amorphous mixed oxide of indium, gallium and zinc in the atomic proportions 2:1:2, In atom (bonded to 4 O and 1 H; to 4 O without the defect; 2.07 Å from the defect) at interstitial H (charge -1; as H on metal; nearest metals Zn at 1.6 Å, In at 2.1 Å, In at 2.6 Å, In at 3.0 Å and In at 3.4 Å); DFT (r2SCAN) (remark: not checked against measurements; a learned potential made the glass; usually not the lowest form at this charge; without the cell's charged background, about 0.2 eV higher per unit of positive charge; with the core hole its sign may differ); initial-state In 1s core-level shift (CLS) from the mean In binding energy in the defect-free film -0.07 eV; In 1s binding energy shift in the initial-state approximation, relative to the same atom without the defect -0.23 eV
substitutional Nb on the W site in amorphous W50Si20N30, mean across local environments, one per site; PBEsol on r²SCAN geometries (remark: not checked against measurements; a learned potential made the glass; some hops don't start from their lowest state; sites were chosen for an easy hop of the host's atom); binding energy of the solute–V_W pair at neighbouring sites (positive = bound) 0.20 eV; hopping barrier to a neighbouring vacant W site 1.01 eV; vacancy-mechanism activation energy referenced to W self-diffusion, ΔEm − Eb with Eb positive for attraction -0.52 eV
near-interface V_Si at SiO2/relaxed Si0.5Ge0.5(001), distance 4.9 Å into Si0.5Ge0.5 from interface 2, 2 Ge + 2 Si coordinated site, EF at VBM of Si0.5Ge0.5, elemental Si reference; DFT (r2SCAN) (remark: one site in one model; the defect moves or rebonds away from this site; its rebonding leaves an atom further out short of a bond; not checked against measurements); formation energy, charge state -2 2.77 eV
Pd2Si (palladium silicide) (P-62m, no. 189), hafnium diffusing by the vacancy mechanism, substituting for Pd, as a complex with a vacant Pd site; optB86b-vdW on r²SCAN geometries (remark: not checked against measurements; the whole cell distorts, so it may depend on the cell's size); solute–vacancy binding enthalpy at 0 K (positive when the pair is bound) 0.17 eV
gaseous NEt, name: ethylnitrene; binary-encounter-Bethe (BEB) theory on G0W0 levels//ωB97X-D3(BJ) (remark: not checked against measurements); total ionization cross section at an incident electron energy of 100 eV 7.36 Å²; total ionization cross section at an incident electron energy of 200 eV 5.92 Å²; total ionization cross section at an incident electron energy of 500 eV 3.50 Å²; total ionization cross section at an incident electron energy of 1000 eV 2.13 Å²
wurtzite GaN (P63mc), Fe on Ga's site next to Sc on Ga's site, charge 0, spin 5/2, about C1 symmetry, nucleus: Fe with 4 N at 1.94 to 1.97 Å, part of the defect and with the most spin; PBEsol on HSE06 geometries (remark: transition-metal guests' couplings missed their lab check; the orbital term is left out, and may be large); ⁵⁷Fe isotropic HFC constant -11.3 MHz; axial component T of the ⁵⁷Fe hyperfine tensor (A∥ = a_iso + 2T) 0.15 MHz
amorphous InGaO_x (In/Ga = 3/1), In atom (with a share of the trapped electrons; neighbours O at 2.11, 2.13, 2.16 and 2.40 Å; nearest metal In at 2.86 Å; 1.75 Å from the defect) at an O vacancy with one H 3.2 Å away (charge -1; as H on metal; the missing O was bonded to 4 In; the metals nearest to the vacant site are In at 1.8 Å, In at 1.8 Å, In at 2.4 Å, In at 3.8 Å and In at 3.8 Å); LAK ΔSCF on r²SCAN geometries (remark: not checked against measurements; a learned potential made the glass; metals trap two of the electrons, and in HSE06 such forms are almost never as stable as charge +1; without the cell's charged background, about 0.2 eV higher per unit of positive charge); In 3d core-level shift (CLS) from the mean In binding energy in the pristine film -0.76 eV
Lu-substituted Pbca Hf0.5Zr0.5O2 (antipolar orthorhombic), Lu/(all cations) = 6.25%, compensating O vacancy site fraction = 1.56%, film constrained in plane to the (001) net of the polar phase, biaxially strained by -2%, own lowest-energy orientation, alloy modeled by one Hf15Zr15Lu2O63 SQS; HSE06 on r²SCAN+rVV10 geometries (remark: not checked against measurements); theoretical band gap Eg (counting any defect levels) 5.06 eV